Simulation summary

With LDA, we obtain for AgAlSiS4 (space group I-4) a formation energy of -0.84 eV atom⁻¹.